Computed values

Q: What does r2SCAN give for Ag2TeS3 (Cc)?
A: The elastic constant (C11) is 55.8 GPa, the elastic constant (C12) is 29.1 GPa, the elastic constant (C13) is 16.8 GPa, the elastic constant (C22) is 62.7 GPa, the elastic constant (C23) is 23.2 GPa and the elastic constant (C33) is 38.9 GPa.